bare NiSi(010), in the setting Pnma, whose b is the shortest axis, surface Ni atom (bonded to H and 4 Si, and to Si of the adsorbate; 0.2 Å above the adsorbate-free surface's top heavy atom) beside intact adsorbed SiH2(NEt2)2, coverage 0.44 per nm²
functional: RPBE ΔSCF on r2SCAN+rVV10 geometries
remark: its lab check passed, but had no case like this; the thin slab distorts; the surface is metastable, as it has a lower form; its calibration, in a metal, may not carry over
core-level Ni 2p3/2 binding energy (from the Fermi level, calibrated to one measured line): 853.68 eV

bare Ni(111), surface Ni atom (bonded to 9 Ni, and to Mo of the adsorbate; 0.2 Å below the adsorbate-free surface's top heavy atom) beside the adsorbed product of the step MoCl5 → MoCl4* + Cl*, coverage 1.20 per nm²
functional: PBEsol ΔSCF on r2SCAN+rVV10 geometries
remark: its lab check passed, but had no case like this; its calibration, in a metal, may not carry over; the product may have lower forms; about the mean of a spin-split line
core-level Ni 2p3/2 binding energy (from the Fermi level, calibrated to one measured line): 852.49 eV

H–Si(100)(2×1) with one Si–H bond per dimer atom, Ni atom (in C8H18N2Ni; bonded to H and 2 N, and to 2 Si of the surface) of the adsorbed product of the step Si-H* + Ni(iPr-amd)2 → Si-Ni(iPr-amd)* + HiPr-amd (iPr-amd = N,N'-diisopropylacetamidinato), coverage 0.85 per nm²
functional: PBEsol ΔSCF on r2SCAN+rVV10 geometries
remark: its lab check passed, but had no case like this; its calibration, in a metal, may not carry over; the product may have lower forms; less sure for a transition metal in a compound
core-level Ni 2p3/2 binding energy (from the vacuum level of the adsorbate-free surface, calibrated to one measured line): 857.61 eV

α-cristobalite SiO2(101) with 4.9 single silanols per nm², Ni atom (in H3N2Ni; bonded to 2 N, and to 2 O of the surface) of the adsorbed product of the step O-Ni(acac)* + N2H4 → O-Ni(NHNH2)* + Hacac (earlier: Ni(acac)2 binds at O-H and loses acac as Hacac), coverage 0.61 per nm²
functional: r2SCAN ΔSCF on r2SCAN+rVV10 geometries
remark: its lab check passed, but had no case like this; its calibration, in a metal, may not carry over; the product may have lower forms; less sure, as electrons probably drifted into a level that the hole pulls down; functionals disagree widely; less sure for a transition metal in a compound
core-level Ni 2p3/2 binding energy (from the vacuum level of the adsorbate-free surface, calibrated to one measured line): 860.16 eV